DFT results

Within r2SCAN meta-GGA, the 193Ir Mössbauer spectrum of Y2CoIrB2N2 (P-4m2) is found to have a quadrupole splitting (Ir) of 4.21 mm/s, a field gradient Vzz (Ir) of 27.3 ×10²¹ V/m² and a field gradient's asymmetry (Ir) of 0.00.

Within r2SCAN+U, Rb2CaEuSb2 (P-4m2) is found to have a Neel temperature of 13 K.

Within r2SCAN+SOC, C1 Cr2 Rh1 (R3m) is found to have a magnetic anisotropy constant of 0.28 MJ/m³ and a magnetic anisotropy energy of 0.038 meV per magnetic atom.

Holes in Ag1 Rh1 S2 (P2_1/m) was studied in HSE06+SOC, where its highest power factor over relaxation time (300 K) equals 19 ×10¹⁰ W/(m K² s), its highest power factor over relaxation time (600 K) equals 41 ×10¹⁰ W/(m K² s) and its highest power factor over relaxation time (900 K) equals 57 ×10¹⁰ W/(m K² s).

VPt6Au (P4/mmm) was studied in r2SCAN meta-GGA, where its quadrupole coupling size (Au) equals 78.1 MHz and its highest NQR line (Au) equals 39.0 MHz.

Within r2SCAN meta-GGA, a P substitutional on In in a-In–O (40 at.% In and 60 at.% O) (site-averaged) (remark: the same calculation in HSE06 failed its lab check; a learned potential made the glass; only 1 of 6 sites gave a value) is found to have a transition level above valence band (+2/0) of 1.77 eV.

Mg4 Ni1 Pt2 (R-3m) was studied in r2SCAN meta-GGA, where its field gradient Vzz (Pt) equals 3.70 ×10²¹ V/m² and its field gradient's asymmetry (Pt) equals 0.00.

monolayer Bi2Te2Se stacked on monolayer WS2 was studied in r2SCAN+rVV10 with HSE06 band edges, where its electron barrier from the lower sheet into the upper equals -1.296 eV.